α-cristobalite SiO2(101) surface with 4.9 single silanol groups per nm², band of the O-H stretch of OH bonded to Si (one mode per cell) at the reacting site before the step O-SiMe3* + SiCl4 → O-SiCl3* + SiMe3Cl (earlier: SiMe3(NMe2) binds at O-H and loses NMe2 as HNMe2), 1.6 nm² cell by PBEsol => mean bond length ⟨r⟩ of the stretching bonds 0.975 Å